DFT-HSE06 predicts that a random mixed crystal of Ca1.5Sr0.5CuO3 [Immm] has a calculated electronic band gap of 3.24 eV.